Simulation summary

DFT (PBEsol) predicts that orthorhombic Sc3RhNi2SiGe2 (Amm2, orthorhombic) has a reflectance at 589 nm of 46.27 %, a refractive index at 589 nm of 3.345, an extinction coefficient at 589 nm of 2.454, a refractive index at 193 nm of 1.629 and an extinction coefficient at 193 nm of 2.042.